Simulation summary

crystal, space group, theory, result
monoclinic AgBaC₂O₆, C2/c, DFT (r2SCAN), cell volume per atom 13 Å^3/atom
orthorhombic thallium aluminum chloride (TlAlCl₄), Pnma, r2SCAN+rVV10, electron effective mass m* 1.00 m_0
LiBa3NbO6, R-3c, DFT (r2SCAN), electron effective mass m* 1.10 m_0
orthorhombic calcium molybdenum oxide (CaMo₂O₄), Pnma, r2SCAN+U shifted to the HSE06 gap, zero-frequency electronic refractive index 2.31; optical dielectric constant 5.36; refractive index at 589 nm 2.42; birefringence Δn at long wavelengths 0.105; 589 nm birefringence 0.144; constringence 14
Pd13In2, P-1, DFT (r2SCAN), "ωp 3.66 eV; vF,rms 2.50 ×10⁵ m/s; interconnect figure of merit ρλ 12.0 ×10⁻¹⁶ Ω m²; lowest plasma frequency ωp 3.35 eV; largest principal value of ωp 3.97 eV; resistivity scaling figure of merit ρλ for the best axis 10.2 ×10⁻¹⁶ Ω m²"
rhombohedral potassium zirconium tungsten oxide (K₂ZrW₃O₁₂), R3̄m, DFT (r2SCAN), cohesive energy with SOC 6.12 eV/atom
Cs2(H3PO4)(SeO4), P21/c, r2SCAN shifted to the HSE06 gap, photon energy at which the direct absorption coefficient reaches 1 μm⁻¹ 7.18 eV; calculated absorption threshold measured from the band-gap energy 0.68 eV; photon energy at which the direct absorption coefficient reaches 10 μm⁻¹ 7.67 eV; absorption coefficient at 589 nm from direct transitions 0.00 per μm; ideal PCE at 0.5 μm absorber thickness (direct transitions only) 0.0 %
Ba2SnSbO6, Fm-3m, DFT (r2SCAN), Bader volume averaged over Ba sites 22.3 Å^3; Bader volume averaged over Sn sites 10.6 Å^3; Bader volume averaged over Sb sites 10.6 Å^3; Bader volume averaged over O sites 13.5 Å^3
rhombohedral potassium lead indium bromide (KPb₂InBr₆), R3, r2SCAN+rVV10, energy above the convex hull 60 meV/atom; E_coh per atom 3.00 eV/atom; density 4.69 g cm⁻³; energy of formation including the spin-orbit interaction -1.076 eV/atom
Zr2Ru5B2P, P4/mbm, DFT (r2SCAN), reflectivity for light of wavelength 450 nm 50 %; reflectivity for light of wavelength 550 nm 52 %; reflectivity for light of wavelength 633 nm 52 %; reflectivity for light of wavelength 650 nm 52 %
ZrW2B4, Immm, DFT (r2SCAN), "ωp 5.71 eV; vF,rms 6.89 ×10⁵ m/s; interconnect figure of merit ρλ 11.0 ×10⁻¹⁶ Ω m²; lowest plasma frequency ωp 5.40 eV; largest principal value of ωp 5.98 eV; resistivity scaling figure of merit ρλ for the best axis 10.2 ×10⁻¹⁶ Ω m²"
Tl3Cr2HfSe6, C2/m, DFT (r2SCAN), saturation magnetisation μ_0M_s 0.27 T; Fermi-level spin polarization 72 %
cubic Ca₂HN, Fd3̄m, DFT (r2SCAN), electric field gradient Vzz at Ca 2.85 ×10²¹ V/m²; asymmetry parameter η of the Ca EFG tensor 0.00; Ca quadrupolar coupling magnitude 2.81 MHz; max. NQR freq. (Ca) 0.603 MHz; electric field gradient Vzz at N -1.11 ×10²¹ V/m²; asymmetry parameter η of the N EFG tensor 0.00
trigonal actinium nickel osmium oxide (AcNiOsO₆), P312, r2SCAN+U, Ni 3d electron count per atom (filled states) 8.2; occupied Ni 3d band centre relative to the VBM -3.24 eV; Ac 6d electron count per atom (filled states) 0.9; occupied Ac 6d band centre relative to the VBM -4.33 eV; Ac 5f electron count per atom (filled states) 0.4; occupied Ac 5f band centre relative to the VBM -3.71 eV
MnPd4PtAs, P4/mmm, DFT (r2SCAN), As quadrupolar coupling magnitude 15.1 MHz; max. NQR freq. (As) 7.53 MHz
rhombohedral cesium lithium thallium bromide (CsLiTl₂Br₈), R32, r2SCAN with spin–orbit coupling, valence-band spin splitting 11 meV; spin-splitting parameter α of the valence band 0.11 eV Å; spin-splitting energy ΔE (CB) 0.00 meV
orthorhombic rubidium lead fluoride (Rb₂PbF₄), Pbam, DFT (r2SCAN), F 2p electron count per atom (filled states) 5.7; occupied F 2p band centre relative to the VBM -2.39 eV
L10 NiCu, P4/mmm, DFT (r2SCAN), Cu quadrupolar coupling magnitude 4.02 MHz; max. NQR freq. (Cu) 2.01 MHz
Ag3Zn6Al, P21/m, DFT (r2SCAN), Zn–Zn nearest-neighbor distance 2.69 Å; first-neighbor distance r(Ag–Zn) 2.70 Å; first-neighbor distance r(Ag–Al) 2.72 Å
Ti2(PO4)3, R-3c, DFT (r2SCAN), log-log slope of magnetic moment versus volume 0.27; hydrostatic bulk modulus 81.6 GPa
rhombohedral magnesium platinum germanide (Mg₂Pt₃Ge), R3̄m, hybrid DFT (HSE06), calculated E_gap 0.0 eV
tetragonal barium ruthenium oxide (Ba₂RuO₅), P4/mmm, DFT (r2SCAN), "resistivity × MFP, worst axis 283 ×10⁻¹⁶ Ω m²"
AgSnSe2, P4/mmm, DFT (r2SCAN), Bader volume averaged over Ag sites 19.4 Å^3; Bader volume averaged over Sn sites 20.4 Å^3; Bader volume averaged over Se sites 26.8 Å^3
trigonal potassium copper mercury fluoride (K₃Cu₂HgF₉), P3̄m1, DFT (r2SCAN), first-neighbor distance r(Cu–F) 1.98 Å; first-neighbor distance r(Hg–F) 2.26 Å; first-neighbor distance r(K–F) 2.88 Å
monoclinic samarium ruthenium germanide (Sm₂RuGe₂), C2/m, DFT (r2SCAN), elastic tensor component C44 55.2 GPa; elastic tensor component C55 37.4 GPa; elastic tensor component C66 64.0 GPa; elastic tensor component C15 -9.5 GPa; elastic tensor component C25 -1.7 GPa; elastic tensor component C35 7.5 GPa
Sr2Ir2GaSi, P4mm, DFT (r2SCAN), mean atoms-in-molecules (AIM) charge on Sr 1.27 e; mean atoms-in-molecules (AIM) charge on Ir -1.32 e; mean atoms-in-molecules (AIM) charge on Ga -0.31 e; mean atoms-in-molecules (AIM) charge on Si 0.42 e
triclinic C₁₂H₁₆MoO₇P, P1̄, r2SCAN with spin–orbit coupling, valence-band spin splitting 0.00 meV; spin-splitting parameter α of the valence band 0.00 eV Å; spin-splitting energy ΔE (CB) 0.00 meV; conduction-band spin-splitting coefficient α 0.00 eV Å
tetragonal strontium bismuth iron oxide (Sr₂BiFeO₆), I4/m, r2SCAN+U, electric field gradient Vzz at Sr -6.10 ×10²¹ V/m²; asymmetry parameter η of the Sr EFG tensor 0.00; Sr quadrupolar coupling magnitude 45.0 MHz; max. NQR freq. (Sr) 7.50 MHz; electric field gradient Vzz at Bi 2.63 ×10²¹ V/m²; asymmetry parameter η of the Bi EFG tensor 0.00
ScZrFeRh, P4mm, DFT (r2SCAN), electric field gradient Vzz at Sc -0.81 ×10²¹ V/m²; asymmetry parameter η of the Sc EFG tensor 0.14; Sc quadrupolar coupling magnitude 4.29 MHz; max. NQR freq. (Sc) 0.918 MHz; electric field gradient Vzz at Zr 0.40 ×10²¹ V/m²; asymmetry parameter η of the Zr EFG tensor 0.67
RbK2PuI6, R3, r2SCAN+U, occupied Pu 5f band centre relative to the VBM -0.66 eV; I 5p electron count per atom (filled states) 5.5; occupied I 5p band centre relative to the VBM -1.09 eV
orthorhombic intermetallic Nb₁₂AuSn₃, Pmmm, DFT (r2SCAN), Bader volume averaged over Nb sites 17.1 Å^3; Bader volume averaged over Au sites 22.9 Å^3; Bader volume averaged over Sn sites 22.2 Å^3
orthorhombic intermetallic ScPtIn₂, Cmcm, DFT (r2SCAN), imaginary part of the interband dielectric function at 0.5 eV 36; imaginary part of the interband dielectric function at 0.75 eV 23; imaginary part of the interband dielectric function at 1 eV 34; imaginary part of the interband dielectric function at 1.25 eV 36; imaginary part of the interband dielectric function at 1.5 eV 27; imaginary part of the interband dielectric function at 2 eV 19